{"formula": "Ca₂RuN₂", "sg": "I4/mmm, no. 139", "xc": "DFT-LDA", "remark": "doubtful: it includes the strain energy of another functional's geometry", "enthalpy of formation [eV per atom]": -0.77}
{"formula": "Ta₂Al₃Co₃", "sg": "C222, no. 21", "xc": "PBEsol+DMFT", "largest paramagnetic-state d-shell local moment at long times [Bohr magnetons]": 0.362, "largest instantaneous d-shell magnetic moment [Bohr magnetons]": 1.488, "quasiparticle mass enhancement": 1.316}
{"formula": "K₂Li₂SeTe", "sg": "P4mm, no. 99", "xc": "PET-OMAD-S (machine-learned potential)", "polycrystalline shear modulus in the Voigt-Reuss-Hill approximation [GPa]": 13.75, "isotropic Young's modulus in the Voigt–Reuss–Hill (VRH) scheme [GPa]": 34.16, "elastic constant C11 [GPa]": 43.26, "elastic constant C12 [GPa]": 9.35, "elastic constant C13 [GPa]": 14.94, "elastic constant C33 [GPa]": 33.95}
{"formula": "ZnSiPBi", "sg": "I2₁2₁2₁, no. 24", "xc": "ωB97X", "calculated min. direct gap [eV]": 4.482}
{"formula": "Ta3Nb3As3Sb2P", "sg": "C2", "case": "-0.75% biaxial strain in the (001) plane", "xc": "r2SCAN meta-GGA", "unit-cell parameter a [angstrom]": 4.956, "lattice constant b [angstrom]": 11.80, "unit cell dimension c [angstrom]": 7.869, "density [g/cc]": 10.02, "mean nearest-neighbour distance [angstrom]": 2.604, "minimum first-shell coordination distance d_min of Nb [angstrom]": 2.598}
{"formula": "Na₂In₂OSe₃", "sg": "C2, no. 5", "xc": "HISS", "calculated band gap [eV]": 2.72}
{"formula": "NaLuO₂", "sg": "P6₃/mmc, no. 194", "case": "+2% axial strain in the [1-100] direction", "xc": "r2SCAN+rVV10", "volume [Å³ per atom]": 13.2}
{"formula": "MoCr7", "sg": "I4/mmm", "xc": "GGA-PBEsol", "incompressibility [GPa]": 278}